compound, system, method, remark, "Ta 4f7/2 core-level binding energy (CLBE, Fermi-level reference, aligned to one measured peak) [eV]"
adsorbate-free cubic-phase TaN(100) with structural distortion, "surface Ta atom (bonded to 5 N, and to S of the adsorbate; 0.6 Å below the adsorbate-free surface's top heavy atom; one of 2 alike) beside reacted H2S (split into SH (on Ta) and H (on Ta)), coverage 0.65 per nm²", RPBE ΔSCF on r2SCAN+rVV10 geometries, "its lab check passed, but had no case like this; the thin slab distorts; the surface is metastable, as it has a lower form; the slab is probably too thin, so it may be 0.4 eV off; its calibration, in a metal, may not carry over; other products may be lower", 23.61